DFT results

Task: estimate the r²SCAN result for Ga$_{3}$YN$_{4}$ (#8).
Answer: r2SCAN Boltzmann-transport lattice thermal conductivity κ$_{l}$ along the best-conducting direction at 300 K 35.36 W/m-K

Q: What does HSE06 give for ordered Sc$_{0.5}$Al$_{0.5}$N (#26)?
A: The calculated E$_{g}$^dir is 4.30 eV, the D$_{calc}$ is 3.43 g/cm^3 and the decomposition energy (negative if stable) is 195 meV atom⁻¹.